Simulation summary

PET-MAD-S 1.6 (machine-learned potential) gives TaZr₂N₃ in I4/mmm (+3% [100] uniaxial strain) a mean atomic volume of 12 Å³ per atom.
DFT (r2SCAN) gives W₃MoO₁₂ in Pmm2 (-3% [010] uniaxial strain) an elastic strain energy of 9.219 meV/atom and a uniaxial stress (tension positive) of -6.959 GPa.